WC predicts that a Nb<sub>Mo</sub> center (15-fold site) in Mo<sub>5</sub>Si<sub>3</sub> (space group P6<sub>3</sub>/mcm) (1 in 20) has a density of states within about 0.4 eV of the Fermi energy of 0.814 states/eV per atom.